Calculated properties

one adsorbed Cu atom at an A-type step (square microfacet) of Cu(111) with an alternating Cu–Zn step edge / transition-state theory on RPBE with r2SCAN+rVV10's prefactor (remark: the same calculation in r2SCAN+rVV10 missed its lab check on barriers; the added element's arrangement is assumed; only a scale, as the barrier is under 3 kT) / rate per path of hopping on the terrace (25 °C) 2.6e+11 s⁻¹ / rate per path of hopping on the terrace (100 °C) 3.9e+11 s⁻¹ / rate per path of hopping on the terrace (250 °C) 6.2e+11 s⁻¹ / rate per path of hopping on the terrace (400 °C) 8.1e+11 s⁻¹